First-principles data

With PW6B95-D3(BJ)//ωB97X-D3(BJ), we obtain for the gas-phase conversion of Ti(OH)Br3 to Ti(OH)2Br2 via protonolysis by H2O with release of HBr (remark: the same calculation in ωB97M-V missed its lab check on transition metals' reaction enthalpies) a heat of reaction ΔH at 298 K of 17.4 kJ mol⁻¹. With PBE0-D3(BJ)//ωB97X-D3(BJ), we obtain for the gas-phase oxidative addition MoHCp(CO)2 + HI → MoH2CpI(CO)2 (remark: the same calculation in ωB97M-V missed its lab check on transition metals' reaction enthalpies) a heat of reaction ΔH at 298 K of -164.2 kJ mol⁻¹. Calculations on the bimolecular gas-phase exchange RhF6 + AlI3 → RhF5I + AlFI2 with PBE0-D3(BJ)//ωB97X-D3(BJ) (remark: not checked against measurements; spin-contaminated; a ground state's spin is unsure) yield a heat of reaction ΔH at 298 K of -175.8 kJ mol⁻¹. Calculations on the gas-phase ligand exchange Zr(N(CH3)2)4 + Zn(C2H5)2 → Zr(N(CH3)2)3(C2H5) + Zn(N(CH3)2)(C2H5) with ωB97M-V//ωB97X-D3(BJ) (remark: not checked against measurements) yield a heat of reaction ΔH at 298 K of 70.5 kJ mol⁻¹, a reaction free energy ΔG at 100 °C and 1 bar of 66.0 kJ mol⁻¹, a reaction free energy ΔG at 200 °C and 1 bar of 64.2 kJ mol⁻¹, a reaction free energy ΔG at 300 °C and 1 bar of 62.3 kJ mol⁻¹ and a reaction free energy ΔG at 400 °C and 1 bar of 60.3 kJ mol⁻¹. Calculations on the gas-phase abstraction Al(C2H5)3 + Br → Al(CH3CH)(C2H5)2 + HBr with r²SCAN-D4//ωB97X-D3(BJ) yield a heat of reaction ΔH at 298 K of 1.6 kJ mol⁻¹. Calculations on the gas-phase conversion of Al(C2H5)2(NH2) to Al(C2H5)(NH2)2 via protonolysis by NH3 with release of C2H6 with CCSD(T)//ωB97X-D3(BJ) yield a heat of reaction ΔH at 298 K of -99.5 kJ mol⁻¹. Calculations on gas-phase silyl group transfer between InF3 and Si2Cl6 producing In(SiCl3)F2 and SiCl3F with ωB97M-V//ωB97X-D3(BJ) (remark: not checked against measurements) yield a heat of reaction ΔH at 298 K of -148.4 kJ mol⁻¹, a reaction free energy ΔG at 100 °C and 1 bar of -154.7 kJ mol⁻¹, a reaction free energy ΔG at 200 °C and 1 bar of -156.4 kJ mol⁻¹, a reaction free energy ΔG at 300 °C and 1 bar of -158.2 kJ mol⁻¹ and a reaction free energy ΔG at 400 °C and 1 bar of -160.1 kJ mol⁻¹. With ωB97M-V//ωB97X-D3(BJ), we obtain for the bimolecular gas-phase exchange ZrF4 + BCl3 → ZrClF3 + BCl2F (remark: not checked against measurements) a heat of reaction ΔH at 298 K of -37.6 kJ mol⁻¹, a reaction free energy ΔG at 100 °C and 1 bar of -45.1 kJ mol⁻¹, a reaction free energy ΔG at 200 °C and 1 bar of -47.0 kJ mol⁻¹, a reaction free energy ΔG at 300 °C and 1 bar of -48.8 kJ mol⁻¹ and a reaction free energy ΔG at 400 °C and 1 bar of -50.5 kJ mol⁻¹. Calculations on the gas-phase conversion of VOCl3 to VO(OOH)Cl2 via protonolysis by H2O2 with release of HCl with r²SCAN-D4//ωB97X-D3(BJ) (remark: the same calculation in ωB97M-V missed its lab check on transition metals' reaction enthalpies) yield a heat of reaction ΔH at 298 K of -16.9 kJ mol⁻¹. Calculations on the gas-phase ligand exchange Ti(CH3)2Cp2 + SiH3N(CH3)2 → Ti(N(CH3)2)(CH3)Cp2 + SiH3CH3 with r²SCAN-D4//ωB97X-D3(BJ) (remark: not checked against measurements) yield a heat of reaction ΔH at 298 K of -38.9 kJ mol⁻¹. With PW6B95-D3(BJ)//ωB97X-D3(BJ), we obtain for the gas-phase abstraction Ti(CH3CH(CH3)O)4 + CH3 → Ti(CH3CH(CH3)O)3(CH3C(CH3)O) + CH4 (remark: the same calculation in ωB97M-V missed its lab check on transition metals' reaction enthalpies) a heat of reaction ΔH at 298 K of -72.8 kJ mol⁻¹. With r²SCAN-D4//ωB97X-D3(BJ), we obtain for the gas-phase silylation RuCl4 + SiH2Cl2 → Ru(SiHCl2)Cl3 + HCl (remark: not checked against measurements; a ground state's spin is unsure) a heat of reaction ΔH at 298 K of -41.7 kJ mol⁻¹. Calculations on the gas-phase conversion of SiFI3 to SiI4 via protonolysis by HI with release of HF with r²SCAN-D4//ωB97X-D3(BJ) yield a heat of reaction ΔH at 298 K of 65.0 kJ mol⁻¹. Calculations on the gas-phase protolysis HfCl2F2 + HF → HfClF3 + HCl with CCSD(T)//ωB97X-D3(BJ) (remark: the same calculation in ωB97M-V missed its lab check on transition metals' reaction enthalpies) yield a heat of reaction ΔH at 298 K of -21.4 kJ mol⁻¹. Calculations on the gas-phase insertion reaction of SiCl2 with RhCl(PF3)2 giving Rh(SiCl3)(PF3)2 with ωB97M-V//ωB97X-D3(BJ) (remark: this method missed its lab check on transition metals' reaction enthalpies; the bond is only partly broken in the product) yield a heat of reaction ΔH at 298 K of -223.4 kJ mol⁻¹, a reaction free energy ΔG at 100 °C and 1 bar of -156.4 kJ mol⁻¹, a reaction free energy ΔG at 200 °C and 1 bar of -137.7 kJ mol⁻¹, a reaction free energy ΔG at 300 °C and 1 bar of -119.0 kJ mol⁻¹ and a reaction free energy ΔG at 400 °C and 1 bar of -100.5 kJ mol⁻¹. Calculations on the gas-phase oxidative addition RhCp + PH3 → RhH(PH2)Cp with PBE0-D3(BJ)//ωB97X-D3(BJ) (remark: the same calculation in ωB97M-V missed its lab check on transition metals' reaction enthalpies) yield a heat of reaction ΔH at 298 K of -188.2 kJ mol⁻¹. Calculations on the gas-phase reaction between SiH(CH3)3 and CH3 yielding SiH(CH2)(CH3)2 and CH4 by abstraction with PBE0-D3(BJ)//ωB97X-D3(BJ) yield a heat of reaction ΔH at 298 K of -15.2 kJ mol⁻¹. With ωB97M-V//ωB97X-D3(BJ), we obtain for the gas-phase conversion of TaFI4 to TaF2I3 via protonolysis by HF with release of HI (remark: this method missed its lab check on transition metals' reaction enthalpies) a heat of reaction ΔH at 298 K of -65.9 kJ mol⁻¹, a reaction free energy ΔG at 100 °C and 1 bar of -67.9 kJ mol⁻¹, a reaction free energy ΔG at 200 °C and 1 bar of -69.0 kJ mol⁻¹, a reaction free energy ΔG at 300 °C and 1 bar of -70.2 kJ mol⁻¹ and a reaction free energy ΔG at 400 °C and 1 bar of -71.4 kJ mol⁻¹. Calculations on Ga(CH3)3 + (CH3)3CNH2 → Ga((CH3)3CNH)(CH3)2 + CH4 (protonolysis, gas phase) with r²SCAN-D4//ωB97X-D3(BJ) yield a heat of reaction ΔH at 298 K of -69.3 kJ mol⁻¹. With CCSD(T)//ωB97X-D3(BJ), we obtain for the bimolecular gas-phase exchange TiHCl3 + BH3 → TiH2Cl2 + BH2Cl (remark: not checked against measurements) a heat of reaction ΔH at 298 K of 104.8 kJ mol⁻¹. With ωB97M-V//ωB97X-D3(BJ), we obtain for the gas-phase ligand exchange CuCl + Si(CH3)3(N(CH3)2) → Cu(N(CH3)2) + SiCl(CH3)3 (remark: not checked against measurements) a heat of reaction ΔH at 298 K of 96.9 kJ mol⁻¹, a reaction free energy ΔG at 100 °C and 1 bar of 92.6 kJ mol⁻¹, a reaction free energy ΔG at 200 °C and 1 bar of 90.9 kJ mol⁻¹, a reaction free energy ΔG at 300 °C and 1 bar of 89.1 kJ mol⁻¹ and a reaction free energy ΔG at 400 °C and 1 bar of 87.3 kJ mol⁻¹. Calculations on the gas-phase insertion MoH2(EtCp)2 + SiF2 → MoH(SiHF2)(EtCp)2 with PBE0-D3(BJ)//ωB97X-D3(BJ) (remark: the same calculation in ωB97M-V missed its lab check on transition metals' reaction enthalpies) yield a heat of reaction ΔH at 298 K of -214.8 kJ mol⁻¹. With r²SCAN-D4//ωB97X-D3(BJ), we obtain for the gas-phase protolysis InF3 + (CH3)3CNH2 → In((CH3)3CNH)F2 + HF a heat of reaction ΔH at 298 K of 19.7 kJ mol⁻¹. With PBE0-D3(BJ)//ωB97X-D3(BJ), we obtain for the gas-phase abstraction Al(CH3CH(CH3)O)(CH3)2 + Cl → Al(CH3CH(CH3)O)(CH2)(CH3) + HCl a heat of reaction ΔH at 298 K of -20.2 kJ mol⁻¹. Calculations on the gas-phase abstraction Rh(EtCp)(cod) + CH3 → Rh(cyclo[C(CHCH3)CHCHCHCH])(cod) + CH4 (cod: 1,5-cyclooctadiene) with PW6B95-D3(BJ)//ωB97X-D3(BJ) (remark: the same calculation in ωB97M-V missed its lab check on transition metals' reaction enthalpies) yield a heat of reaction ΔH at 298 K of -78.4 kJ mol⁻¹. Calculations on the gas-phase conversion of ZnH(C2H5) to ZnH2 via protonolysis by H2 with release of C2H6 with PW6B95-D3(BJ)//ωB97X-D3(BJ) yield a heat of reaction ΔH at 298 K of -40.5 kJ mol⁻¹. Calculations on the gas-phase abstraction VCl4 + SiCl3 → VCl3 + SiCl4 with PW6B95-D3(BJ)//ωB97X-D3(BJ) (remark: the same calculation in ωB97M-V missed its lab check on transition metals' reaction enthalpies) yield a heat of reaction ΔH at 298 K of -165.5 kJ mol⁻¹. With ωB97M-V//ωB97X-D3(BJ), we obtain for the bimolecular gas-phase exchange Ga(C2H5)3 + Ga(CH3)3 → Ga(C2H5)2(CH3) + Ga(C2H5)(CH3)2 (remark: not checked against measurements) a heat of reaction ΔH at 298 K of -0.5 kJ mol⁻¹, a reaction free energy ΔG at 100 °C and 1 bar of -9.1 kJ mol⁻¹, a reaction free energy ΔG at 200 °C and 1 bar of -11.5 kJ mol⁻¹, a reaction free energy ΔG at 300 °C and 1 bar of -13.9 kJ mol⁻¹ and a reaction free energy ΔG at 400 °C and 1 bar of -16.4 kJ mol⁻¹. With r²SCAN-D4//ωB97X-D3(BJ), we obtain for the gas-phase ligand exchange WH2Cp2 + AlI3 → WHCp2I + AlHI2 (remark: not checked against measurements) a heat of reaction ΔH at 298 K of 58.9 kJ mol⁻¹. With CCSD(T)//ωB97X-D3(BJ), we obtain for the bimolecular gas-phase exchange RhCl3 + SiH2Cl2 → RhHCl2 + SiHCl3 (remark: not checked against measurements; a ground state's spin is unsure; a large T1 diagnostic) a heat of reaction ΔH at 298 K of -111.4 kJ mol⁻¹. Calculations on the gas-phase reaction of Cp2MoH2 with SiCl4 to give Cp2Mo(H)Cl and SiHCl3 with PW6B95-D3(BJ)//ωB97X-D3(BJ) (remark: not checked against measurements) yield a heat of reaction ΔH at 298 K of 21.0 kJ mol⁻¹. With CCSD(T)//ωB97X-D3(BJ), we obtain for the gas-phase conversion of MoH3Cl to MoH4 via protonolysis by H2 with release of HCl (remark: the same calculation in ωB97M-V missed its lab check on transition metals' reaction enthalpies) a heat of reaction ΔH at 298 K of 150.1 kJ mol⁻¹.